tetragonal La16MoPd15Sb32 in #121; r2SCAN+rVV10; computed band gap 0.00 eV
hexagonal ZrSbH in #187; r2SCAN meta-GGA; computed band gap 0.00 eV